Li$_{3}$RhO$_{4}$ in Cmmm, No. 65, -2% (010) biaxial strain; HSE06; theoretical band gap: 2.07 eV
Mg2SCl2 in R-3m; LMBJ; theoretical band gap: 5.54 eV